Calculated properties

Calculations on the C54 titanium disilicide(001) surface [Fddd] (4.2 Å film) with DFT-LDA (remark: doubtful: it includes the strain energy of another functional's geometry) yield a surface energy per unit area of 2.17 J m-2.
Calculations on the CsSc3Au2Te6(110) surface [C2/m] (4.0 Å film) with DFT-LDA yield a surface energy per unit area of 0.48 J m-2.
With GGA-PBE, we obtain for the CoAl6(100) surface [C2/m] (8.6 Å film) a surface energy per unit area of 0.88 J m-2.
With GGA-PBEsol, we obtain for the TlInBi2(100) surface [Pmma] (7.2 Å film) a surface energy per unit area of 0.39 J m-2.
Calculations on the (100) surface of Si3CGe2 [Imm2] (7.3 Å film) with DFT-LDA (remark: doubtful: it includes the strain energy of another functional's geometry) yield a surface energy per unit area of 1.28 J m-2.
Calculations on the In3Ga2P2As3(11-20) surface [R3m] (4.1 Å film) with r²SCAN yield a surface energy per unit area of 0.53 J m-2.
With SevenNet-l3i5 (machine-learned potential), we obtain for the WMoN2(100) surface [Imm2] (5.7 Å film) a surface energy per unit area of 1.67 J m-2.
Calculations on the (11-20) surface of Nb2MoCN2 [P-6m2] (8.9 Å film) with rev-vdW-DF2 (remark: doubtful: it includes the strain energy of another functional's geometry) yield a surface energy per unit area of 2.95 J m-2.
Calculations on the NaLiS2(010) surface [C2/m] (9.2 Å film) with GGA-PBE (remark: doubtful: it includes the strain energy of another functional's geometry) yield a surface energy per unit area of 0.37 J m-2.
With MACE-MPA-0 (machine-learned potential), we obtain for the MoPt2-type VNi2(001) surface (15.0 Å film) a surface energy per unit area of 2.63 J m-2.
Calculations on the titanium dioxide-II(001) surface (4.9 Å film) with Buckingham (force field) yield a surface energy per unit area of 1.77 J m-2. Experimentally, TiO2 (rutile, P42/mnm) has a mean surface energy of 2.2 J/m² (anhydrous surface).
With MACE-MPA-0 (machine-learned potential), we obtain for the CoCuAl2(110) surface [Cmme] (6.4 Å film) a surface energy per unit area of 1.43 J m-2.
Calculations on the TiIrSi2(010) surface [Pmc21] (4.7 Å film) with r2SCAN+rVV10 (remark: doubtful: it includes the strain energy of another functional's geometry) yield a surface energy per unit area of 1.76 J m-2.
Calculations on the TiTaC(110) surface [Imma] (6.5 Å film) with PET-OMAD-S (machine-learned potential) yield a surface energy per unit area of 2.33 J m-2.
With WC, we obtain for the (001) surface of NiH [Fm-3m] (5.6 Å film) (remark: doubtful: it includes the strain energy of another functional's geometry) a surface energy per unit area of 1.59 J m-2.
With GGA-PBE, we obtain for the NbMoN2(11-20) surface [P-6m2] (5.8 Å film) (remark: doubtful: it includes the strain energy of another functional's geometry) a surface energy per unit area of 2.19 J m-2.
With RPBE, we obtain for the (001) surface of Fe2Pt3Ni [P2/m] (19.8 Å film) (remark: doubtful: it includes the strain energy of another functional's geometry) a surface energy per unit area of 1.57 J m-2.
Calculations on the (0001) surface of Fe3Sn [P63/mmc] (8.5 Å film) with GGA-PBEsol yield a surface energy per unit area of 1.69 J m-2.
With GGA-PBEsol, we obtain for the (010) facet of sodium hydrosulfide (NaHS) [P21/m] (9.0 Å film) a surface energy per unit area of 0.28 J m-2.
With PET-OMAD-S (machine-learned potential), we obtain for the CuPt-ordered AlGaAs2(11-20) surface (6.0 Å film) a surface energy per unit area of 0.73 J m-2.
Calculations on the (001) surface of ZrHfO4 [P2/c] (5.3 Å film) with RPBE (remark: doubtful: it includes the strain energy of another functional's geometry) yield a surface energy per unit area of 1.00 J m-2.
Calculations on the Cd2Zn3S3Se2(11-20) surface [R3m] (7.9 Å film) with PET-OMat-S (machine-learned potential) yield a surface energy per unit area of 0.24 J m-2.
Calculations on the CaF2-type nickel disilicide(111) surface (9.3 Å film) with PET-MAD-S 1.6 (machine-learned potential) yield a surface energy per unit area of 1.28 J m-2.
With r²SCAN, we obtain for the (111) facet of lithium arsenide (Li3As) [Pm-3m] (4.5 Å film) (remark: doubtful: it includes the strain energy of another functional's geometry) a surface energy per unit area of 0.36 J m-2.